ωB97X-D3(BJ) run on gas-phase adduct of RhCl3 with CH3CH2OH preceding protonolysis to Rh(CH3CH2O)Cl2 and HCl, singlet spin state finished: Rh–Cl separation for the bond that undergoes scission in the reaction = 2.20 Å, MBO(Rh–Cl) for the bond broken during the reaction = 1.01, H–O separation for the bond that undergoes scission in the reaction = 0.97 Å, MBO(H–O) for the bond broken during the reaction = 0.92, distance between the Rh and O atoms that become bonded in the reaction = 2.13 Å, Mayer bond order of the Rh–O bond formed in the reaction = 0.33
ωB97X-D3(BJ) run on complex of RhH3 with BH2Cl formed when RhH2Cl and BH3 exchange ligands in the gas phase, singlet spin state finished: Rh–Cl separation for the bond that undergoes scission in the reaction = 2.59 Å, MBO(Rh–Cl) for the bond broken during the reaction = 0.28, B–H separation for the bond that undergoes scission in the reaction = 2.05 Å, MBO(B–H) for the bond broken during the reaction = 0.12, distance between the Rh and H atoms that become bonded in the reaction = 1.51 Å, Mayer bond order of the Rh–H bond formed in the reaction = 0.83